Calculated properties

Ir5GaAl4 (P4/mmm), +3% shear deformation between [110] and [001] by HSE12s => mean density of states in a window of roughly ±0.2 eV centred on E_F 0.182 states/eV per atom, E_strain 5.165 meV/atom, tangential stress 4.136 GPa
Mn4N (Pm-3m), biaxial ε_∥ = +3%, (110) plane by HSE => mean density of states in a window of roughly ±0.2 eV centred on E_F 0.456 states/eV per atom, spin polarisation in the vicinity of the Fermi level -40.21 %, maximum spin magnetic moment on a single atom 3.965 Bohr magnetons; vs measured: unstrained Mn4N (Pm-3m): ordered moment = 0.9 μB (for Mn, face-centre site)
Pd2BiTe (P-6m2), under uniaxial strain of -1.2% in the [1-100] direction by GGA-PBEsol => mean density of states in a window of roughly ±0.2 eV centred on E_F 0.506 states/eV per atom, mean carrier speed at the Fermi energy 5.967 10⁵ m/s, E_strain 0.543 meV/atom, uniaxial stress σ (positive in tension) -0.677 GPa
Ta4Ge3P (R-3m) by GGA-PBEsol => mean density of states in a window of roughly ±0.2 eV centred on E_F 0.374 states/eV per atom
δ-Al3Ni2, +2.25% shear deformation between [1-100] and [0001] by WC => mean density of states in a window of roughly ±0.2 eV centred on E_F 0.261 states/eV per atom
Ge3Si2C (P3m1), +4.5% shear deformation between [11-20] and [0001] by HSE => mean density of states in a window of roughly ±0.2 eV centred on E_F 0.064 states/eV per atom
TaNbMo8 (P4/m), biaxial ε_∥ = +0.5%, (100) plane by GGA-PBEsol => mean density of states in a window of roughly ±0.2 eV centred on E_F 0.508 states/eV per atom, E_strain 0.925 meV/atom, average in-plane normal stress (+ tensile, − compressive) 2.105 GPa
Mo2RuCo (P4/mmm) by GGA-PBEsol => mean density of states in a window of roughly ±0.2 eV centred on E_F 0.889 states/eV per atom, mean carrier speed at the Fermi energy 4.989 10⁵ m/s, modulus of rigidity (Hill average) 125.8 GPa, aggregate Young's modulus Y (VRH) 330.3 GPa, elastic stiffness c11 378.4 GPa, elastic stiffness c12 267.5 GPa
TiCo7 (Fm-3m) by TPSS (remark: doubtful) => mean density of states in a window of roughly ±0.2 eV centred on E_F 1.080 states/eV per atom, spin polarisation in the vicinity of the Fermi level -59.30 %, maximum spin magnetic moment on a single atom 1.828 Bohr magnetons
Cu6InGe (P4/mmm) by GGA-PBEsol => mean density of states in a window of roughly ±0.2 eV centred on E_F 0.295 states/eV per atom
In3Ag2Co2Sb3 (P3m1), -2.4% uniaxial strain along [1-100] by HSE => mean density of states in a window of roughly ±0.2 eV centred on E_F 0.368 states/eV per atom, E_strain 1.821 meV/atom, uniaxial stress σ (positive in tension) -1.285 GPa
A15 V3Co, biaxial ε_∥ = -1%, (110) plane by r²SCAN => mean density of states in a window of roughly ±0.2 eV centred on E_F 0.642 states/eV per atom, E_strain 3.190 meV/atom, average in-plane normal stress (+ tensile, − compressive) -4.259 GPa
TiMnRh2 (P4/mmm) by MS0 (remark: not the ground state) => mean density of states in a window of roughly ±0.2 eV centred on E_F 0.484 states/eV per atom, mean carrier speed at the Fermi energy 4.065 10⁵ m/s, spin polarisation in the vicinity of the Fermi level 9.15 %, maximum spin magnetic moment on a single atom 3.893 Bohr magnetons
Sr2IrRhZn4 (Amm2), +3.38% shear deformation between [001] and [100] by r²SCAN+SOC => mean density of states in a window of roughly ±0.2 eV centred on E_F 0.496 states/eV per atom
MnFeCo4Ga2 (P4/mmm) by r²SCAN => mean density of states in a window of roughly ±0.2 eV centred on E_F 0.628 states/eV per atom, spin polarisation in the vicinity of the Fermi level -22.24 %, maximum spin magnetic moment on a single atom 3.181 Bohr magnetons, orbital contribution to the magnetic moment of the most magnetic element 0.015 Bohr magnetons
Nb4B2TiSe (P-6m2) by optB86b-vdW => mean density of states in a window of roughly ±0.2 eV centred on E_F 0.732 states/eV per atom
CoNi3 (P-6m2), (0001) in-plane biaxial strain of +1.5%, no out-of-plane cell relaxation by r²SCAN+rVV10 => mean density of states in a window of roughly ±0.2 eV centred on E_F 1.195 states/eV per atom, mean carrier speed at the Fermi energy 2.955 10⁵ m/s, spin polarisation in the vicinity of the Fermi level -76.16 %, maximum spin magnetic moment on a single atom 2.008 Bohr magnetons, E_strain 8.196 meV/atom, average in-plane normal stress (+ tensile, − compressive) 7.853 GPa; vs measured: unstrained CoNi3 (Fm-3m): ordered moment = 1.9 μB (for Co, neutron diffraction)
1T-PtSe2, +1.12% shear deformation between [1-100] and [11-20] by DFT-LDA => mean density of states in a window of roughly ±0.2 eV centred on E_F 0.281 states/eV per atom, mean carrier speed at the Fermi energy 4.499 10⁵ m/s, E_strain 0.470 meV/atom, tangential stress 0.677 GPa
RuWO4 (Cmmm) by LDA (VWN) => mean density of states in a window of roughly ±0.2 eV centred on E_F 0.488 states/eV per atom
Y2Cr2Si3 (C2/m) by HSE => mean density of states in a window of roughly ±0.2 eV centred on E_F 0.440 states/eV per atom
CaFe2Si2 (I4/mmm), -3% uniaxial strain along [001], other dimensions held by GGA-PBEsol => mean density of states in a window of roughly ±0.2 eV centred on E_F 0.895 states/eV per atom, spin polarisation in the vicinity of the Fermi level -29.85 %, maximum spin magnetic moment on a single atom 0.531 Bohr magnetons, spin-orbit-induced magnetic anisotropy energy (positive for an easy axis) 0.000 meV/atom, K_u 0.001 MJ/m³, orbital contribution to the magnetic moment of the most magnetic element 0.014 Bohr magnetons
Hf2Ti4NiSb (Pm) by r²SCAN+SOC => mean density of states in a window of roughly ±0.2 eV centred on E_F 0.896 states/eV per atom
La2Pd3CuIn4 (P-4m2), with the lattice vectors of La2Pd3CuAl4 by rMS-RPBEl (remark: doubtful) => mean density of states in a window of roughly ±0.2 eV centred on E_F 0.562 states/eV per atom
Mg5Y3 (I4/mmm), with the lattice vectors of Mg5Sc3 by SOGGA11 => mean density of states in a window of roughly ±0.2 eV centred on E_F 0.762 states/eV per atom
ScPdSn (P-62m), uniaxial ε_[0001] = +2%, ε_⊥ = 0 by WC => mean density of states in a window of roughly ±0.2 eV centred on E_F 0.367 states/eV per atom
Ir3PdNi4 (Pmm2), with the lattice vectors of Co3PdNi4 by HSE => mean density of states in a window of roughly ±0.2 eV centred on E_F 0.664 states/eV per atom
Co2NiPd3 (P3m1), with the lattice vectors of Co2NiCu3 by TPSS => mean density of states in a window of roughly ±0.2 eV centred on E_F 0.928 states/eV per atom, spin polarisation in the vicinity of the Fermi level -63.31 %, maximum spin magnetic moment on a single atom 1.897 Bohr magnetons
TiFe4Zn (F-43m), (110) in-plane biaxial strain of +1.6%, no out-of-plane cell relaxation by mBEEF (remark: doubtful) => mean density of states in a window of roughly ±0.2 eV centred on E_F 0.755 states/eV per atom, spin polarisation in the vicinity of the Fermi level -38.03 %, maximum spin magnetic moment on a single atom 2.113 Bohr magnetons
Ru2MoCrN4 (P-6m2) by r²SCAN => mean density of states in a window of roughly ±0.2 eV centred on E_F 0.803 states/eV per atom
CoPt3Ni4 (P4/mmm) by MS-PBEl => mean density of states in a window of roughly ±0.2 eV centred on E_F 0.958 states/eV per atom, spin polarisation in the vicinity of the Fermi level -56.68 %, maximum spin magnetic moment on a single atom 2.029 Bohr magnetons
Ta3NbRu4 (I4/mmm), +0.8% uniaxial strain along [110] by GGA-PBEsol => mean density of states in a window of roughly ±0.2 eV centred on E_F 0.821 states/eV per atom, E_strain 1.039 meV/atom, uniaxial stress σ (positive in tension) 2.535 GPa
CuTe5 (Cmmm) by GGA-PBEsol => mean density of states in a window of roughly ±0.2 eV centred on E_F 0.413 states/eV per atom